Calculated properties

## Ca2Au2AsSb in P3m1, No. 156
DFT-LDA results
density of states N(E) averaged over approximately E_F ± 0.2 eV: 0.127 states/eV per atom

## KCu2AsO4 in I222, No. 23
DFT (PBEsol) results
formation enthalpy: -1.1 eV/atom